First-principles data

Compound	Space group	Case	measured	Functional	Remark	Result
Mn2FeAs	F-43m	(110) surface, 8.0 Å film	-	r²SCAN	-	average DOS within approximately ±0.2 eV of the Fermi level 0.850 states/eV per atom; electron spin polarization in an energy window around E_F -21.30 %; maximum spin magnetic moment on a single atom 3.518 Bohr magnetons
(110)-oriented ScCoPdAl surface	F-43m, cubic	6.5 Å film	-	GGA-PBEsol	-	average DOS within approximately ±0.2 eV of the Fermi level 0.789 states/eV per atom; electron spin polarization in an energy window around E_F 1.22 %
(110)-oriented NbIr4Al5 surface	P4/mmm, tetragonal	6.3 Å film	-	r²SCAN+SOC	-	average DOS within approximately ±0.2 eV of the Fermi level 0.586 states/eV per atom
NbNi2Al3	P4/mmm	-	-	TM	-	average DOS within approximately ±0.2 eV of the Fermi level 0.406 states/eV per atom
(010)-oriented W3Mo2Ni surface	Amm2, orthorhombic	8.1 Å film	-	r²SCAN	-	average DOS within approximately ±0.2 eV of the Fermi level 0.820 states/eV per atom
VSn2S2Se4	Cm	sheet, 1 layer	-	rVV10	-	average DOS within approximately ±0.2 eV of the Fermi level 0.404 states/eV per atom; electron spin polarization in an energy window around E_F 50.34 %; maximum spin magnetic moment on a single atom 0.806 Bohr magnetons
Ta3Nb2W5	P2/m	(110) surface, 4.7 Å film	-	r²SCAN+SOC	-	average DOS within approximately ±0.2 eV of the Fermi level 0.898 states/eV per atom
Hf8Sn	I4/mmm	(101) surface, 7.8 Å film	-	SCAN+rVV10	-	average DOS within approximately ±0.2 eV of the Fermi level 1.243 states/eV per atom
HfTaCN	R-3m	-	-	vdW-DF2	-	average DOS within approximately ±0.2 eV of the Fermi level 0.293 states/eV per atom
(110)-oriented VMn2Zn surface	P4/mmm, tetragonal	4.1 Å film	-	EV93	doubtful	average DOS within approximately ±0.2 eV of the Fermi level 0.997 states/eV per atom; electron spin polarization in an energy window around E_F -33.47 %; maximum spin magnetic moment on a single atom 2.755 Bohr magnetons
Fe8N	I4/mmm, tetragonal	-	ordered moment 2.8 μB (α'', powder, for Fe, 298 K, average over Fe sites, approximate, neutron diffraction)	r²SCAN+SOC	-	average DOS within approximately ±0.2 eV of the Fermi level 0.387 states/eV per atom; maximum spin magnetic moment on a single atom 2.928 Bohr magnetons; max. abs. orbital moment on a single atom 0.050 Bohr magnetons
(001)-oriented Bi5Se8 surface	F-43m, cubic	6.0 Å film	-	r²SCAN	-	average DOS within approximately ±0.2 eV of the Fermi level 0.401 states/eV per atom
BaZn	-	slab cut parallel to the (110) plane, about 11 Å thick, with La for the outermost Ba	-	HSE	-	average DOS within approximately ±0.2 eV of the Fermi level 0.577 states/eV per atom
(100)-oriented Cu5Ge surface	C2/m, monoclinic	15.3 Å film	-	GGA-PBEsol	-	average DOS within approximately ±0.2 eV of the Fermi level 0.285 states/eV per atom
In4GaTe4Se	Imm2	(100) surface, 6.4 Å film	-	GGA-PBEsol	-	average DOS within approximately ±0.2 eV of the Fermi level 0.445 states/eV per atom
Hf5Rh4Cu	P4/mmm	-	-	HSE	-	average DOS within approximately ±0.2 eV of the Fermi level 0.550 states/eV per atom